Simulation summary

Crystal  System  Theory  Remark  N IAO charge (ground state) [e]
Si3N4 on the polar faces of Al0.25Ga0.75N  N atom (bonded to 4 Si at 1.78 to 1.96 Å; 2.1 Å from the defect's centre; 4.1 Å into the amorphous Si3N4 from the interface at the N face (000-1) of Al0.25Ga0.75N) at an N vacancy (charge +3; 4.0 Å into the amorphous Si3N4 from the interface at the N face (000-1) of Al0.25Ga0.75N) in a stack  HSE06 hybrid DFT  one small model of the interface  -1.03